r2SCAN+rVV10 predicts that a single Zn adatom on α-quartz SiO2(0001) with 9.7 geminal silanols per nm² (remark: this method missed its lab check on metal adatoms) has an adsorption energy from the free atom, in one structure with a surface group's bond to H opened of -1.012 eV.